KSrSb (P4/nmm); r²SCAN+rVV10; V/N 43.2 Å3/atom
PtScF<sub>6</sub> (P-1); r²SCAN; V/N 13.8 Å3/atom
GeSbF5 (P1); r²SCAN+rVV10; V/N 15.8 Å3/atom
Sc<sub>3</sub>Ag<sub>2</sub>Ga<sub>4</sub> (C2/m); r²SCAN; V/N 18.2 Å3/atom
Zr<sub>7</sub>Co<sub>2</sub>Rh<sub>2</sub> (Imm2); r²SCAN; V/N 19.0 Å3/atom
CaPdZn<sub>11</sub> (C2/m); r²SCAN; V/N 15.5 Å3/atom
Ti<sub>2</sub>CrGe<sub>2</sub> (P4/mbm); r²SCAN; V/N 15.5 Å3/atom
Ta<sub>4</sub>Nb<sub>3</sub>Mo (P4/mmm); r²SCAN; V/N 17.7 Å3/atom
Hf<sub>4</sub>Ni<sub>2</sub>AsP (Pm); r²SCAN; V/N 16.6 Å3/atom
Ba3SnAs4 (Pnma); r²SCAN+rVV10; V/N 31.7 Å3/atom
ZrPtAg (I4mm); r²SCAN; V/N 18.1 Å3/atom
TlMoH2Br8 (P-1); r²SCAN+U+rVV10; V/N 28.1 Å3/atom
TaPd<sub>4</sub>Pt<sub>4</sub> (I4/mmm); r²SCAN; V/N 15.2 Å3/atom
Mg<sub>8</sub>Al (I4/mmm); r²SCAN; V/N 21.8 Å3/atom
Am<sub>4</sub>Ti<sub>4</sub>O<sub>9</sub>S<sub>4</sub> (Cm); r²SCAN; V/N 14.8 Å3/atom
TaNbCrFe (P4mm); r²SCAN; V/N 14.6 Å3/atom
KTe<sub>2</sub>F<sub>9</sub> (P-1); r²SCAN+rVV10; V/N 15.3 Å3/atom
MnRuSi (Pnma); r²SCAN; V/N 14.0 Å3/atom
LaMgFe2Al7 (Pbam); r²SCAN; V/N 17.2 Å3/atom
Pd4GeP (Pnma); r²SCAN; V/N 14.6 Å3/atom
La<sub>3</sub>In<sub>2</sub>Sn (P-3m1); r²SCAN; V/N 31.0 Å3/atom
Sc<sub>3</sub>ZnO (Pm-3m); r²SCAN; V/N 16.4 Å3/atom
Ga3Al7 (C2/m); r²SCAN; V/N 16.2 Å3/atom
Ba<sub>2</sub>NF (I4<sub>1</sub>/amd); r²SCAN; V/N 23.1 Å3/atom